Simulation summary

compound & space group & case & functional & remark & result & measured \\
\hline
La4Te2Br3 & P-3m1 & - & r2SCAN+rVV10 & - & density 5.89 g/cm³; energy above competing phases 57 meV/atom; cohesive energy 4.74 eV/atom; states at Fermi level 0.57 per eV per atom & - \\
LuBiTe3(0001) surface & R-3m & - & r2SCAN+rVV10 & - & ionization energy 6.31 eV & - \\
HfZr4N & C2/c & (100) surface & BEEF-vdW, on RPBE's structures & - & adsorption energy of CO by BEEF-vdW -4.00 eV & - \\
ordered Sb2Se0.75S2.25 & P-1 & - & G0W0 from r2SCAN (with r2SCAN's spin-orbit coupling added) & - & computed excess of the least direct gap over the band gap by G0W0 with spin-orbit coupling 0.10 eV & - \\
InSbSi2Te6 & R3 & temperature: 300, doping: 20 & scattering in proportion to the density of states in r2SCAN with spin-orbit coupling & - & Seebeck coefficient with 10²⁰ electrons per cm³ at 300 K, with scattering in proportion to the density of states -93 μV/K; Seebeck coefficient with 10²⁰ holes per cm³ at 300 K, with scattering in proportion to the density of states 160 μV/K & - \\
TaNb2O6 & P42/mnm & - & DFT-HSE06 & without spin-orbit coupling & least vertical distance from the electrons' band to the next, near its edge, in HSE06, up to 5 eV 0.00 eV & - \\
Cu16FeMo7O32 & P1 & - & DFT-r2SCAN & - & density 5.20 g/cm³; energy above competing phases 68 meV/atom; cohesive energy 4.84 eV/atom & - \\
HfTi5N6 & C2/m & - & r2SCAN+rVV10 & - & bulk modulus 292 GPa & - \\
VS & P63/mmc & - & DFT-r2SCAN & - & density 4.40 g/cm³; energy above competing phases -95 meV/atom; cohesive energy 5.13 eV/atom & density 4.89 g/cm³ (hexagonal, theoretical density) \\
Ta4Cu3 & P6/mmm & - & DFT-r2SCAN & - & bulk modulus 201 GPa & - \\
Ag2GeTe2Se(201) surface & Cmc21 & - & r2SCAN+rVV10 & perhaps lowered by a distortion & surface energy 0.35 J/m2 & - \\
Ni3In7 & Im-3m & - & DFT-r2SCAN & - & bulk modulus 88 GPa & - \\
Hf2Ga2Al(100) surface & Fdd2 & - & DFT-r2SCAN & - & work function 4.04 eV & - \\
PrMg2Ni7Al2(10-14) surface & R-3m & NM calculation & DFT-r2SCAN & - & work function 3.90 eV & - \\
La2Ru3Ga9 & Cmcm & (010) surface & DFT-r2SCAN & - & work function 3.54 eV & - \\
FeNb4S8 & P63/mmc & - & DFT-r2SCAN & - & density 4.81 g/cm³; energy above competing phases -8 meV/atom; cohesive energy 5.37 eV/atom; states at Fermi level 0.35 per eV per atom & - \\
Mg2Fe2Ti2VO4(PO4)5 & P1 & - & r2SCAN+U & - & largest atomic moment 3.98 μB; magnetisation 0.00 T; lead of parallel spins over the best other order -15 meV per magnetic atom & - \\
La4In2O & I4/mmm & - & r2SCAN+rVV10 & - & net moment 0.00 μB/atom & - \\
Sr7Mg16PtP16 & Cm & - & DFT-PBEsol & - & net moment 0.00 μB/atom & - \\
HfTaSe & P4/nmm & - & r2SCAN+D4 & - & barrier to sliding 6.78 meV/Å²; barrier to sliding, at the harder gap if there are two 6.78 meV/Å² & - \\
ordered MgSnAs0.5P1.5 & C2 & - & DFT-HSE06 & - & volume 25.6 Å³/atom & - \\
Sr16HfSn15O48 & I4/m & - & DFT-HSE06 & - & energy of formation -2.34 eV/atom & - \\
VNi15Al4 & P4/m & - & DFT-r2SCAN & - & largest atomic moment 0.29 μB; magnetisation 0.13 T; size of the spin polarisation at Fermi level 72 % & - \\
Hf5Zn3 & P4/mmm & - & DFT-r2SCAN & - & volume 19.1 Å³/atom & - \\